amorphous In-Ga-Zn oxide (In:Ga:Zn = 3:1:2), O atom (of a hydroxyl; neighbours In at 2.21 Å (which has 6 O), In at 2.21 Å (5 O), In at 2.21 Å (6 O); H at 0.999 Å; 1.0 Å from the defect) at interstitial H (charge +1; as a hydroxyl; nearest metals Ga at 2.4 Å, In at 2.6 Å, In at 2.6 Å, Zn at 2.7 Å and In at 2.8 Å), 1 eV broadening, energy scale calibrated to ZnO's measured peak by r²SCAN with half a core hole (remark: not checked against measurements; a learned potential made the glass) → peak cross-section of the O K-edge absorption (1st of 2 peaks) 0.67 Mb, peak cross-section of the O K-edge absorption (2nd of 2 peaks) 1.69 Mb
decomposition of chemisorbed or physisorbed (CH3)2NNH2 to surface-bound CH3N(CH3)NH and H on N/Ti-terminated TiN(100) by harmonic transition-state theory on RPBE//rev-vdW-DF2 → log10 of the forward rate constant in s⁻¹ (200 °C) 5.8, log10 of the forward rate constant in s⁻¹ (300 °C) 7.0, log10 of the forward rate constant in s⁻¹ (400 °C) 7.8, log10 of the backward rate constant in s⁻¹ (300 °C, per site at unit coverages) 7.1, log10 of the reaction probability per collision from the gas (300 °C) -11.3